First-principles data

With PBEsol, we obtain for the non-polar Pbcn phase of Hf0.5Zr0.5O2 with 6.25% of the cations replaced by Ba and 12.5% by Nb (fully relaxed Hf13Zr13Nb4Ba2O64 supercell, one special quasi-random structure) (remark: not checked against measurements) an energy above the polar orthorhombic phase (Pca2_1) of 12.3 meV per formula unit. With r2SCAN on HSE06 geometries, we obtain for the (Ga_{Al}–C_{Al}) defect complex in corundum (Al2O3) (charge +2, spin 1/2, about C1 symmetry, nucleus: O with 3 Al at 1.86 to 2.02 Å, with the most spin) a ¹⁷O CQ of -10.4 MHz and a spin density integrated over the atom's Voronoi cell of 0.664 electrons. With ωB97M-V//ωB97X-D3(BJ), we obtain for the reactant complex of the gas-phase ligand exchange SiH(N(CH3)2)3 + Zn(C2H5)2 → Si(CH2CH3)(N(CH3)2)3 + ZnH(C2H5) (multiplicity = 1) (remark: not checked against measurements) an enthalpy at 298 K with respect to the infinitely separated reactants of -36.0 kJ mol⁻¹. With HSE06, we obtain for the (Ti_{Hf}–C_{O}) defect complex in ordered Hf0.5Zr0.5O2 (Pc, monoclinic) (polar orthorhombic phase, Hf and Zr in alternate (001) planes, charge +1, spin 1/2, on the O site with 2 Hf and 1 Zr at a mean 2.11 Å, about C1 symmetry, nucleus: O with 1 Ti at 1.96 Å, 2 Zr at 2.14 to 2.28 Å and 1 Hf at 2.26 Å, 2.65 Å from the atom with the most spin) (remark: this charge is never the stable one) a ¹⁷O isotropic hyperfine coupling constant of -11.3 MHz, a ¹⁷O dipolar hyperfine coupling T (A∥ = a_iso + 2T) of -4.03 MHz, a ¹⁷O CQ of -0.91 MHz, a ηQ of 0.61, a spin density integrated over the atom's Voronoi cell of 0.025 electrons and a s contribution to the site's PAW-sphere spin magnetisation of 0.001 electrons. With HISS, we obtain for the (Ga_{Ge}–Al_{Ge}) defect complex in Ge (μ_tot(q = -1) = 1 μB, μ_tot(q = -2) = 0 μB) (remark: the pair isn't bound at some charges; this method missed its lab check) a (−1/−2) level relative to the valence band maximum of 0.40 eV and a (−1/−2) level's depth below the conduction band minimum of 0.66 eV. With PBEsol + defect scattering theory, we obtain for the (V_{Al}–N_{i}) defect complex in AlZr (Cmcm, orthorhombic) (in a hole beside the vacant site) (remark: not checked against measurements) an average residual resistivity per at.% over crystal directions, dilute limit of 33.9 μΩ cm per at.%. Calculations on initially adsorbate-free p(2×2) buckled-dimer Si0.5Ge0.5(100), bearing 8.2 adsorbed Cl atoms per nm² (simulation cell with a 1.23 nm² cross-section parallel to the surface) with r2SCAN+rVV10 (remark: a rebuilt layer, which a real surface needn't reach; from a provisional projection; one random arrangement of the alloy) yield an average ICOHP of intact back bonds to Ge and Si before modification, for surface Si that bonds to 1 added Cl of -5.51 eV and a mean ICOHP of the retained back-bonds between surface Si bound to 1 newly introduced Cl and its Ge and Si neighbours, following modification of -5.23 eV. With PBE0-D3(BJ)/SMD//B3LYP-D4, we obtain for the aqueous cleavage of the Si-C bond of Si(OH)3-CH3 (a cluster model of a low-k organosilicate) by water (6 further explicit waters, in pure water, dissociative path) (remark: this method missed its lab check; the change with temperature is unreliable) a log10(k_Eyring/s⁻¹) per bond at 80 °C in pure water of -15.5 and a log10(k_Eyring/s⁻¹) per bond at 160 °C in pure water of -12.1. Calculations on Au_{Al} in ordered AlSb0.125As0.875 (F-43m, cubic) (ordered alloy, 16e site, 3As+1Sb neighbours, mean bond 2.49 Å, μi set to the pure elemental phases) with HSE06 (remark: not checked against measurements) yield a formation energy ΔEf with the Fermi level at the center of the bandgap of 2.40 eV, a most stable charge state with the Fermi level at midgap of -1 e, an energy of formation for net charge +1 with the electron chemical potential at the VBM of 2.46 eV, an energy of formation for net charge 0 with the electron chemical potential at the VBM of 2.67 eV, an energy of formation for net charge -1 with the electron chemical potential at the VBM of 3.23 eV and an energy of formation for net charge -2 with the electron chemical potential at the VBM of 4.67 eV. Calculations on an O vacancy with 2 N in place of 2 O beside it (charge +5; spin moment 1 μB; 0.7 Å into the amorphous In2O3 from the interface; nearest its centre are Hf at 1.1 Å, O at 1.2 Å and N at 2.1 Å) in a stack of all-amorphous HfO2-on-In2O3 stack with PBEsol on HSE06 geometries (remark: atoms' shifts narrowly missed their lab check; one small model of the interface; includes a wider rearrangement of the stack; an unsure alignment; atoms move off their sites; the defect has rebonded away from its first site) yield a defect-induced initial-state In 3d core-level shift for one atom 2.8 Å from the defect center of 0.94 eV, an initial-state contribution to the defect-induced In 3d binding-energy shift ΔEB, averaged over 2 atoms at a distance of 2.9 Å from the defect center of 0.55 eV, a defect-induced initial-state In 3d core-level shift for one atom 3.2 Å from the defect center of -0.24 eV, a defect-induced initial-state Hf 4f core-level shift for one atom 3.6 Å from the defect center of 0.25 eV, a defect-induced initial-state O 1s core-level shift for one atom 3.7 Å from the defect center of 0.44 eV and a defect-induced initial-state O 1s binding-energy shift for one atom 3.9 Å from the defect center (lower-valued of 2 site types at that distance) of 0.49 eV. Calculations on interstitial O at the coincidence interface of tetragonal MoSi2(110) with O-terminated α-quartz SiO2(0001) (one solute atom per 1.59 nm², with SiO2 strained 4.4% and 4% to fit a 9:7 surface-cell match at 19° rotation) with RPBE (remark: the same calculation in r2SCAN missed its lab check; an idealized interface, with no sites tried inside the SiO2; the partner has distorted; the fracture surfaces are metastable; the conductor would break within itself first; the bare oxygen-rich face may have a lower form) yield a Rice-Wang ΔW_sep per solute, solute retained on the cleaved MoSi2 surface (< 0 embrittling) of 0.10 eV. Calculations on the reaction Ni(iPr-dad)2(g) + 24 N2O(g) → Ni(s) + 12 CO2(g) + 4 HCN(g) + 14 H2(g) + 24 N2(g) (iPr-dad: 1,4-diisopropyl-1,4-diazabutadiene) with ωB97M(2) with measured sublimation enthalpies (remark: the same calculation in ωB97M-V missed its lab check) yield an enthalpy of reaction at 298 K of -63.51 eV. Calculations on a Zn atom (bonded to 5 O; 3.97 Å from the defect) at interstitial H (charge +1; as a hydroxyl; nearest metals Ga at 2.4 Å, Zn at 2.6 Å, Zn at 2.6 Å, Ga at 2.6 Å and Zn at 2.7 Å) in amorphous Ga-Zn oxide (Ga:Zn = 1:1) with r2SCAN (remark: such values missed their lab check; a learned potential made the glass) yield an electric quadrupole interaction constant C_Q(⁶⁷Zn) of 20.2 MHz and an asymmetry parameter η of the electric field gradient tensor of 0.39. Calculations on the ligand transfer F* + Ga(NMe2)3 → NMe2* + GaF(NMe2)2, which hands NMe2 to a top Zr atom (originally bonded to 6 F) on ZrF4(100) in the β phase (simulation cell with a 1.54 nm² cross-section parallel to the surface) with rev-vdW-DF2//r2SCAN+rVV10 (remark: r2SCAN+rVV10 missed its lab check on barriers; a lower path may exist) yield an energy barrier from the adsorbed state of 0.62 eV, a transition-state energy relative to the separated reactants of -0.90 eV and a reverse activation barrier relative to the adsorbed products of 0.09 eV. With HSE06, we obtain for the (Zn_{Ga}–Ti_{Ga}) defect complex in β-Ga2O3 (lowest-energy structure taken separately for each charge) (remark: its two charges lie on unlike sites or axes; not checked against measurements) a (0/−1) level relative to the valence band maximum of 4.06 eV, a shift per unit pressure of the (0/-1) defect level measured from the valence band edge, ET − EV of 11 meV/GPa and a pressure coefficient of EC − ε(0/-1) of 36 meV/GPa. Calculations on an O atom (bonded to 3 Ga at 1.86 to 1.92 Å) in non-crystalline In-Ga oxide of metal composition In:Ga = 1:2 (quenched sample no. 5, free of defects) with r2SCAN with semicore states (remark: such values missed their lab check; a learned potential made the glass) yield a ¹⁷O C_Q of 6.53 MHz.